Calculated properties

* glassy InGaZnO4, In atom (bonded to 4 O; to 5 O without the defect; 2.76 Å from the defect) at an O vacancy holding one H (charge +1; as H on metal; the missing O was bonded to 3 In and 1 Zn; nearest metals Zn at 2.1 Å, In at 2.1 Å, In at 2.6 Å, In at 2.8 Å and Ga at 3.0 Å): r2SCAN meta-GGA (remark: not checked against measurements; a learned potential made the glass; the structure isn't a minimum in HSE06; without the cell's charged background, about 0.2 eV higher per unit of positive charge; with the core hole its sign may differ) initial-state indium 1s core-electron binding energy minus its mean value in the film without defects 0.56 eV, initial-state In 1s core-level binding energy shift relative to the same atom in the defect-free structure 0.28 eV